Calculated properties

Task: estimate the optB88-vdW//rev-vdW-DF2 result for the reaction Ti(NH)I4* → Ti(HI)NI3* on N/Ti-terminated TiN(100) (remark: this method puts whole depositions too far uphill).
Answer: Δ$_{r}$E for separately adsorbed species 1.26 eV

Task: estimate the ωB97M-V//ωB97X-D3(BJ) result for gaseous SeH(NCO) (name: hydrido(isocyanato)selenium) (remark: not checked against measurements; spin-contaminated).
Answer: vertical detachment energy (VDE) of the anion 3.38 eV

Task: estimate the r²SCAN-D4//ωB97X-D3(BJ) result for e + WF$_{3}$Cl$_{3}$ → Cl + WF$_{3}$Cl$_{2}$+ + 2e (dissociative ionization, gas phase) (remark: not checked against measurements).
Answer: 0 K thermochemical threshold energy 11.47 eV

Q: What does HSE06-D3(BJ)//r²SCAN+rVV10 with a CCSD(T) cluster correction give for the etch step I(g) → I (on the site's own Ge), with the surface's Ge-I parted (the first reaction of I• near the Ge-Si back bond of (*Si)GeI3) on H-terminated Si(111) with one H per top-layer Si atom (periodic surface cell, 1.15 nm² in area) (remark: this method missed its lab check on barriers; a barrierless path may exist; another bond may react more easily; its electronic state is in doubt; semilocal DFT tends to lower or remove radicals' barriers)?
A: The barrier height measured from the adsorbed state is 1.27 eV and the reverse reaction barrier is 1.31 eV.

Task: estimate the r²SCAN+rVV10 result for tetragonal-phase (P4mm) PbTiO$_{3}$(001) with RuO$_{2}$-terminated SrRuO$_{3}$(001) top and bottom contacts shorted together (ferroelectric thickness 9 cation layers, PbO terminal planes, cubic perovskite SrRuO$_{3}$ contacts strained to match the film, ideally abrupt interfaces, one domain) (remark: this method missed its lab check; the film is so thin that its interfaces distort its middle; includes any change in the interface's bonding).
Answer: change in the interfacial barrier E$_{C}$ − E$_{F}$ on ferroelectric switching (P away from minus toward the electrode) 0.61 eV, Φ$_{n}$(P away from electrode) − Φ$_{n}$(P toward electrode), scaled to a thick film 1.97 eV and effective screening length λ$_{eff}$ 0.095 Å

Q: What does DD-PBE0 give for a single N-for-O substitution in an amorphous oxide with cation composition In:Ga:Zn = 3:1:2 (E$_{F}$ = E$_{CBM}$, chemical potentials from ½N$_{2}$ and ½O$_{2}$, O site with Zn–O bonds of 1.93 and 2.22 Å and In–O bonds of 2.17 and 2.26 Å before substitution) (remark: a learned potential made the glass; not checked against measurements, and a related check on crystals missed; one site in one model)?
A: The defect formation energy E^f[X^q] for q = +1 is 5.64 eV and the defect formation energy E^f[X^q] for q = -1 is 4.09 eV.

Task: estimate the harmonic transition-state theory on optB88-vdW//rev-vdW-DF2 result for the reaction AlH3(N(CH3)3)* → AlH2(N(CH3)3)* + H* on Al/Ni-terminated NiAl(110) (remark: the same calculation in rev-vdW-DF2 missed its lab check on barriers).
Answer: log10 of the forward rate constant in s⁻¹ at 200 °C 12.2, log10 of the forward rate constant in s⁻¹ at 300 °C 12.4, log10 of the forward rate constant in s⁻¹ at 400 °C 12.5, log10 of the reverse rate constant in s⁻¹ at 300 °C, per site at unit coverages 11.5 and common logarithm of the reaction probability per molecule striking the surface from the gas at 300 °C 0.0

Q: What does r²SCAN+rVV10 give for the band of the symmetric C-H stretch of CH2 bonded to C and Si (one mode per cell) at the reacting site after the step O-H* + Si(nPr)Cl3 → O-Si(nPr)Cl2* + HCl on hydroxylated α-cristobalite SiO$_{2}$(101) (single silanols, 4.9 OH/nm²) (computational cell 1.6 nm² in area) (remark: the product may have lower forms)?
A: The average length of the stretching bonds is 1.098 Å and the Cartesian interatomic force constant along the bond is 28.9 eV/Å².

Task: estimate the transition-state theory on RPBE with r²SCAN+rVV10's prefactor result for a single Cu adatom at a B step (with a triangular microfacet), with Si in every second site of its edge, of Cu(111) (remark: the same calculation in r2SCAN+rVV10 missed its lab check on barriers; the added element's arrangement is assumed; only a scale, as the barrier is under 3 kT).
Answer: terrace site-to-site jump frequency per path at 250 °C 2e+11 s⁻¹ and terrace site-to-site jump frequency per path at 400 °C 3.4e+11 s⁻¹

Task: estimate the HSE06 result for the $\mathrm{W_{In}}$–$\mathrm{Zn_{Ga}}$ complex in InGaZnO$_{4}$ (P2/m, No. 10) (no cation disorder, lowest-energy defect geometry at each charge) (remark: the supercell may bias an open shell's anisotropy; not checked against measurements).
Answer: formation enthalpy change ΔH$_{f}$ of the defect (q = +1, E$_{F}$ = E$_{VBM}$) at -1.5% hydrostatic volumetric strain 66 meV, formation enthalpy change ΔH$_{f}$ of the defect (q = +1, E$_{F}$ = E$_{VBM}$) at +1.5% hydrostatic volumetric strain -76 meV, ΔE$_{form}$ (-2% biaxial strain, (001) plane, q = +1, E$_{F}$ at VBM) -168 meV, ΔE$_{form}$ (+2% biaxial strain, (001) plane, q = +1, E$_{F}$ at VBM) 176 meV, ΔE^f (q = +1, E$_{F}$ = E$_{v}$, σ ∥ [100], ε = -1%) -10 meV and ΔE^f (q = +1, E$_{F}$ = E$_{v}$, σ ∥ [100], ε = +1%) 6 meV

Q: What does B2GP-PLYP-D3(BJ)//ωB97X-D3(BJ) give for gaseous TiCl(NH2) (name: amidochlorotitanium) (remark: not checked against measurements)?
A: The ionisation energy (vertical) is 7.36 eV and the AIE is 7.15 eV.

Q: What does ωB97M(2)//PBE0-D3(BJ) give for the gas-phase reaction Ni(tmeda)Cl2 → Ni(CH3N(CH2)CH2CH2N(CH3)CH3)Cl + HCl (tmeda: tetramethylethylenediamine) (remark: not checked against measurements; a ground state's spin is unsure)?
A: The ΔH$_{rxn}$ at 298 K is 224.1 kJ/mol.